Within TM, Nb2CSb (R-3m) is found to have an electronic DOS in a window of about ±0.4 eV centered on the Fermi energy of 0.646 states/eV per atom.